Q: What does r²SCAN give for CsCl-type YIr?
A: The bulk modulus is 137 GPa.

Q: What does r²SCAN+rVV10 give for K₂As₂P in Fmmm?
A: The bulk modulus is 19 GPa.

Task: estimate the r²SCAN result for TlSc₄N₃ in P6₃/mmc.
Answer: bulk modulus 143 GPa

Q: What does r²SCAN+U+rVV10 give for BaTmCo4O7 in P1?
A: The bulk modulus is 134 GPa.

Task: estimate the r²SCAN result for TmTa3C4 in Cmmm.
Answer: bulk modulus 286 GPa

Q: What does r²SCAN+U give for YWO₄ in Cmmm?
A: The bulk modulus is 195 GPa.

Q: What does r²SCAN+rVV10 give for ordered ZnTe₀.₂₅S₀.₇₅ in Pmn2₁?
A: The bulk modulus is 72 GPa.

Task: estimate the r²SCAN result for yttrium sulfide (Y₂S₃) in R3̄c.
Answer: bulk modulus 76 GPa